Mn3ZnTe4 in P4/nmm, transition: Néel
functional: r2SCAN+rVV10 fit to orders
mean-field Néel temperature by the fit to orders: 1213 K
Curie-Weiss temperature by the fit to orders: -2138 K
magnon bandwidth by the fit to orders: 125 meV
magnon speed by the fit to orders: 37.2 km/s

Fe2Mn2Ni2Zn2Sm4Ba4O21 in P-4m2, transition: Néel
functional: r2SCAN fit to orders
mean-field Néel temperature by the fit to orders: 554 K
Curie-Weiss temperature by the fit to orders: -351 K